Simulation summary

tetragonal Tl₂HgSnTe₄ (I4̄2m, no. 121), (100) slab, film 16.8 angstroms in thickness | r2SCAN | surface energy σ: 0.17 J/m²
Hg$_2$MgSe$_3$ (Imm2), (1 0 0) face, 6.5-Å-thick slab | HSE06 | surface energy σ: 0.29 J/m²
Ca$_6$OSn$_2$ (Fm-3m), (1 1 1) face, 5.6-Å-thick slab | PBEsol+D3(BJ) (remark: doubtful: it includes the strain energy of another functional's geometry) | surface energy σ: 1.08 J/m²
Ni$_6$SnTe$_2$ (I4mm), (1 0 0) face, 5.6-Å-thick slab | HSE06 (remark: doubtful: it includes the strain energy of another functional's geometry) | surface energy σ: 1.17 J/m²
CrB-type scandium monosilicide, (1 0 0) face, 5.9-Å-thick slab | r2SCAN+D3(BJ)-ATM | surface energy σ: 2.15 J/m²
AuCsPRb (Ama2), (0 1 0) face, 15.2-Å-thick slab | r2SCAN+D4 | surface energy σ: 0.53 J/m²
CFFrO$_3$Pb (P-6m2), (11-20) face, 10.8-Å-thick slab | HSE06 (remark: doubtful: the cells may differ in a second way, such as a distortion that only some of them made, so their differences needn't come from the stated change) | surface energy σ: 0.11 J/m²
Hf$_3$N$_4$Nb (R-3m), (11-20) face, 7.9-Å-thick slab | PBEsol | surface energy σ: 2.90 J/m²
CaGaNi$_2$ (P6$_3$/mmc), (10-10) face, 10.6-Å-thick slab | LDA (remark: doubtful: it includes the strain energy of another functional's geometry) | surface energy σ: 2.06 J/m²
ordered Sr$_{0.5}$Ca$_{1.5}$Ge (Pmc2$_1$), (0 1 0) face, 9.0-Å-thick slab | r2SCAN | surface energy σ: 0.66 J/m²
AlInMg (P4/nmm), (1 0 0) face, 10.8-Å-thick slab | r2SCAN | surface energy σ: 0.63 J/m²
KAuCl4 (P21/c), (001) surface, 18.1 Å film | r2SCAN+SOC (remark: doubtful: it includes the strain energy of another functional's geometry) | surface energy σ: 0.13 J/m²